crystal; space group; system; theory; result
GeSb4S7; P-3m1; -; r2SCAN0; calculated band gap Eg 1.53 eV
Mg2Sn2P3As; C2; -; PET-MAD-S 1.6 (machine-learned potential); lowest zone-center optical phonon frequency (negative if imaginary) 81.56 1/cm
manganese chromium tin sulfide (Mn2CrSnS6); No. 146; -; HISS; calculated band gap Eg 0.00 eV
C4 N5 S3; No. 2; (100)-plane biaxial strain: +2%, cell clamped out of plane; r2SCAN meta-GGA; average DOS within approximately ±0.4 eV of the Fermi level 0.185 states/eV per atom